{"formula": "tetragonal MgCdTe2", "sg": "I-42d, no. 122", "case": "temperature: 300", "xc": "derived from AMSET without the carriers' screening of phonons (r2SCAN's bands fitted to HSE06's, with spin-orbit coupling), and from the phonons' Boltzmann equation (r2SCAN)", "ZT_max (n-type, T = 600 K, κph scaled from 300 K)": 0.0935}
{"formula": "AlGeTe3", "sg": "P-31m", "xc": "derived from AMSET without the carriers' screening of phonons (r2SCAN's bands fitted to HSE06's, with spin-orbit coupling), and from the phonons' Boltzmann equation (r2SCAN+rVV10)", "ZT_max (n-type, T = 600 K, κph scaled from 300 K)": 0.784}
{"formula": "orthorhombic CaPdP2O7", "sg": "Imma, no. 74", "xc": "derived from AMSET without the carriers' screening of phonons (r2SCAN's bands fitted to HSE06's, with spin-orbit coupling), and from the phonons' Boltzmann equation (r2SCAN)", "ZT_max (n-type, T = 600 K, κph scaled from 300 K)": 0.0109}
{"formula": "tetragonal AgCuCdSiSe4", "sg": "I-4, no. 82", "xc": "derived from AMSET without the carriers' screening of phonons (r2SCAN's bands fitted to HSE06's, with spin-orbit coupling), and from the phonons' Boltzmann equation (r2SCAN)", "ZT_max (n-type, T = 600 K, κph scaled from 300 K)": 0.428}